{"compound": "Al2CoCuNi", "space_group": "P3m1, #156", "method": "DFT-PBEsol", "mean atomic volume [Å3/atom]": 12.9}